Calculations on Cd5S3Se2 (No. 71) with MACE-MPA-0 (machine-learned potential) yield an E_form of -0.5 eV per atom.
Calculations on RhCo4Ga5 (No. 123) with DFT-r2SCAN (remark: doubtful) yield an E_form of -0.3 eV per atom.
With DFT-r2SCAN, we obtain for KCuCl2 (No. 166) an E_form of -1.4 eV per atom.
With r2SCAN+D3(BJ), we obtain for Hf3TaS2TeSe5 (Pm) an E_form of -1.4 eV per atom.